Calculated properties

gaseous Ni(CO)3(CNMe), name: tricarbonyl(methyl isocyanide)nickel; ωB97M-V//ωB97X-D3(BJ); Ni 3d component of the MO emptied upon vertical ionization: 71 %; C 2p component of the MO emptied upon vertical ionization: 12 %; C 2s component of the MO emptied upon vertical ionization: 6 %; O 2p component of the MO emptied upon vertical ionization: 6 %; RMS radius of the vertically ionized orbital: 1.3 Å